Q: What does DFT-LDA give for InGa2SbN4 [#111]?
A: The density of states within about 0.2 eV of the Fermi energy is 0.225 states/eV per atom, the single-crystal elastic constant C11 is 187.3 GPa, the single-crystal elastic constant C12 is 116.5 GPa, the single-crystal elastic constant C13 is 121.3 GPa, the single-crystal elastic constant C33 is 216.1 GPa and the single-crystal elastic constant C44 is -174.0 GPa.

Q: What does DFT (PBE) give for K2FeCoSe4 [C2] (-2.4% biaxial strain in the (001) plane)?
A: The density of states within about 0.2 eV of the Fermi energy is 0.483 states/eV per atom, the degree of spin polarisation around EF is 78.97 %, the largest single-site spin moment (m_max) is 2.736 μ_B, the elastic strain energy is 3.617 meV atom⁻¹ and the half-trace of the in-plane stress tensor (compression negative) is -0.862 GPa.

Q: What does DFT (PBEsol) give for Cd3SnS4 [#166] (using the Cd3GeS4 cell parameters)?
A: The density of states within about 0.2 eV of the Fermi energy is 0.156 states/eV per atom.

Q: What does r2SCAN meta-GGA give for Ag4AuCuSn2 [Amm2]?
A: The density of states within about 0.2 eV of the Fermi energy is 0.262 states/eV per atom.

Q: What does r2SCAN meta-GGA give for W2MnB2 [P4/mbm]?
A: The density of states within about 0.2 eV of the Fermi energy is 0.332 states/eV per atom, the degree of spin polarisation around EF is -19.42 % and the largest single-site spin moment (m_max) is 2.469 μ_B.

Q: What does DFT (PBE) give for RuAg [P4/mmm] (on the lattice of RuIr)?
A: The density of states within about 0.2 eV of the Fermi energy is 1.440 states/eV per atom and the mean carrier speed at the Fermi energy is 3.409 10⁵ m/s.

Q: What does DFT (PBE) give for PbSrNb2O6 [#123] (under biaxial strain of +2.4% in the (001) plane)?
A: The density of states within about 0.2 eV of the Fermi energy is 0.334 states/eV per atom, the elastic strain energy is 15.17 meV atom⁻¹ and the half-trace of the in-plane stress tensor (compression negative) is 7.436 GPa.

Q: What does DFT (PBE) give for Na2PdGeO4 [#164]?
A: The density of states within about 0.2 eV of the Fermi energy is 0.555 states/eV per atom.

Task: estimate the revPBE result for Ti4VCN4 [Immm].
Answer: density of states within about 0.2 eV of the Fermi energy 0.472 states/eV per atom

Task: estimate the DFT (PBE) result for NiCu2Zn [#123].
Answer: density of states within about 0.2 eV of the Fermi energy 0.288 states/eV per atom and mean carrier speed at the Fermi energy 6.231 10⁵ m/s

Task: estimate the DFT (PBEsol) result for LaRh3Ga2 [P6/mmm] (-2% biaxial strain in the (0001) plane) (remark: doubtful: the k-mesh, or the interpolation on it, may be too coarse).
Answer: density of states within about 0.2 eV of the Fermi energy 0.610 states/eV per atom

Task: estimate the DFT (PBEsol) result for LiCaGa2 [#216] (using the LiCaPb2 cell parameters).
Answer: density of states within about 0.2 eV of the Fermi energy 0.678 states/eV per atom and mean carrier speed at the Fermi energy 5.668 10⁵ m/s

Q: What does PW91 give for CoZnO2 [#156] (remark: not the ground state; doubtful)?
A: The density of states within about 0.2 eV of the Fermi energy is 0.126 states/eV per atom and the degree of spin polarisation around EF is -87.86 %.

Q: What does DFT (PBE) give for TaW4Mo3 [Cmmm]?
A: The density of states within about 0.2 eV of the Fermi energy is 0.461 states/eV per atom.

Q: What does revPBE give for Pd2In2Bi [P3m1]?
A: The density of states within about 0.2 eV of the Fermi energy is 0.455 states/eV per atom.

Measurements on Zn3Mn (α) find an ordered moment of 2.5 μB (for Mn, neutron diffraction).
Q: What does DFT-LDA give for Zn3Mn [Pm-3m] (remark: not the ground state)?
A: The density of states within about 0.2 eV of the Fermi energy is 0.495 states/eV per atom, the mean carrier speed at the Fermi energy is 3.956 10⁵ m/s, the degree of spin polarisation around EF is 13.87 % and the largest single-site spin moment (m_max) is 1.886 μ_B.

Task: estimate the WC result for Fe2PtPd [#65] (using the Fe2PtNi cell parameters).
Answer: density of states within about 0.2 eV of the Fermi energy 0.584 states/eV per atom, mean carrier speed at the Fermi energy 4.683 10⁵ m/s, degree of spin polarisation around EF -31.81 % and largest single-site spin moment (m_max) 2.779 μ_B

Q: What does SCAN give for ScAl2 [#227] (using the YAl2 cell parameters)?
A: The density of states within about 0.2 eV of the Fermi energy is 0.588 states/eV per atom.

Task: estimate the rVV10 result for ScBN2 [Pmma] (on the lattice of AlBN2).
Answer: density of states within about 0.2 eV of the Fermi energy 0.182 states/eV per atom

Q: What does DFT-LDA give for TiCrN2 [#123] (under biaxial strain of -2.4% in the (110) plane)?
A: The density of states within about 0.2 eV of the Fermi energy is 0.584 states/eV per atom, the mean carrier speed at the Fermi energy is 3.908 10⁵ m/s, the degree of spin polarisation around EF is 31.01 %, the largest single-site spin moment (m_max) is 1.846 μ_B, the elastic strain energy is 25.83 meV atom⁻¹ and the half-trace of the in-plane stress tensor (compression negative) is -20.50 GPa.

Task: estimate the DFT (PBE) result for ordered CuGa1.5Al1.5 [#115] (using the Ag2Ga3Al3 cell parameters).
Answer: density of states within about 0.2 eV of the Fermi energy 0.372 states/eV per atom

Q: What does DFT (PBEsol) give for NiTa2 [Fm-3m] (+0.8% uniaxial strain along [001])?
A: The density of states within about 0.2 eV of the Fermi energy is 1.218 states/eV per atom, the elastic strain energy is 0.457 meV atom⁻¹ and the uniaxial stress (tension positive) is 1.221 GPa.

Task: estimate the AM05 result for L12 Pt3Zn [#221].
Answer: density of states within about 0.2 eV of the Fermi energy 0.842 states/eV per atom and mean carrier speed at the Fermi energy 4.534 10⁵ m/s

Task: estimate the r2SCAN meta-GGA result for rhombohedral Bi [R-3m] (-0.5% biaxial strain in the (0001) plane).
Answer: density of states within about 0.2 eV of the Fermi energy 0.079 states/eV per atom, elastic strain energy 0.401 meV atom⁻¹ and half-trace of the in-plane stress tensor (compression negative) -0.324 GPa